{"formula": "NbCuNi6", "sg": "Cmmm, No. 65", "case": "under an applied pressure of 4 GPa", "xc": "r²SCAN", "longest Cu bond length in the first coordination shell [Å]": 2.536, "relative change in volume ΔV/V0 [%]": -1.762}
{"formula": "MgCuO2", "sg": "Cmme, No. 67", "xc": "r²SCAN", "longest Cu bond length in the first coordination shell [Å]": 2.056}
{"formula": "Cu2GeTe3", "sg": "Imm2, No. 44", "case": "(010) biaxial strain, ε = +1%", "xc": "r²SCAN", "longest Cu bond length in the first coordination shell [Å]": 2.577, "strain component in the direction normal to (010) [%]": -0.643}
{"formula": "Cu2GeS3", "sg": "Imm2, No. 44", "xc": "r²SCAN", "longest Cu bond length in the first coordination shell [Å]": 2.301}
{"formula": "Cu2SnTe3", "sg": "Imm2", "case": "+3% biaxial strain in the (010) plane", "xc": "r²SCAN", "longest Cu bond length in the first coordination shell [Å]": 2.625, "strain component in the direction normal to (010) [%]": -1.955}
{"formula": "CuF3", "sg": "C2/m, No. 12", "xc": "r2SCAN+D3(BJ)", "longest Cu bond length in the first coordination shell [Å]": 1.897}
{"formula": "Pt2Cu2AsPS4", "sg": "Cm", "case": "at 8 GPa", "xc": "r²SCAN", "longest Cu bond length in the first coordination shell [Å]": 2.235, "relative change in volume ΔV/V0 [%]": -5.479}